{"compound": "Ga2SbAs", "space_group": "Cm", "system": "Cm order with 54% unlike pairs", "method": "PET-OMat-S (machine-learned potential)", "formation energy [eV per atom]": -0.21}
{"compound": "Ti3VC3", "space_group": "Cmcm, #63", "method": "r2SCAN", "formation energy [eV per atom]": -0.87}
{"compound": "Ba2CoAgN2", "space_group": "Pmmm", "method": "PBEsol", "formation energy [eV per atom]": -0.34}
{"compound": "RhAl2", "space_group": "I4/mmm, #139", "method": "RPA@r2SCAN", "formation energy [eV per atom]": -0.79}